Compound	Space group	Theory	Result
BaSr₂InO	P4/mmm, tetragonal	r2SCAN+rVV10	Sr quadrupolar coupling constant CQ (absolute value) 69.6 MHz; highest NQR transition frequency for Sr 11.6 MHz; indium electric field gradient (Vzz) -6.81 ×10²¹ V/m²; electric field gradient asymmetry η at the indium nucleus 0.97; In quadrupolar coupling constant CQ (absolute value) 127 MHz; highest NQR transition frequency for In 19.5 MHz
ilmenite NaSbO₃	R3̄, rhombohedral	r2SCAN	Sb quadrupolar coupling constant CQ (absolute value) 44.3 MHz; highest NQR transition frequency for Sb 13.3 MHz; oxygen electric field gradient (Vzz) 8.66 ×10²¹ V/m²; electric field gradient asymmetry η at the oxygen nucleus 0.98; O quadrupolar coupling constant CQ (absolute value) 5.36 MHz; highest NQR transition frequency for O 1.42 MHz
Y6MnGa2	P-62m	r2SCAN	Ga quadrupolar coupling constant CQ (absolute value) 41.3 MHz; highest NQR transition frequency for Ga 20.6 MHz
ordered Zr₀.₅Ti₀.₅Fe	P4/mmm, tetragonal	r2SCAN	Ti quadrupolar coupling constant CQ (absolute value) 1.49 MHz; highest NQR transition frequency for Ti 0.319 MHz; iron electric field gradient (Vzz) 0.41 ×10²¹ V/m²; electric field gradient asymmetry η at the iron nucleus 0.00
Sr₂MgSbO₆	R3̄, rhombohedral	r2SCAN	Mg quadrupolar coupling constant CQ (absolute value) 0.431 MHz; highest NQR transition frequency for Mg 0.129 MHz; antimony electric field gradient (Vzz) 0.39 ×10²¹ V/m²; electric field gradient asymmetry η at the antimony nucleus 0.00; Sb quadrupolar coupling constant CQ (absolute value) 5.11 MHz; highest NQR transition frequency for Sb 1.53 MHz
LiCu₂BP₂O₈(OH)₂	P2₁2₁2₁, orthorhombic	r2SCAN+U	B quadrupolar coupling constant CQ (absolute value) 0.205 MHz; highest NQR transition frequency for B 0.107 MHz
Ba₂MgAu₇	P4̄m2, tetragonal	r2SCAN	Mg quadrupolar coupling constant CQ (absolute value) 2.03 MHz; highest NQR transition frequency for Mg 0.610 MHz
C₁₄H₁₂N₂O₄SZn	P1̄, triclinic	r2SCAN+rVV10	S quadrupolar coupling constant CQ (absolute value) 6.30 MHz; highest NQR transition frequency for S 3.55 MHz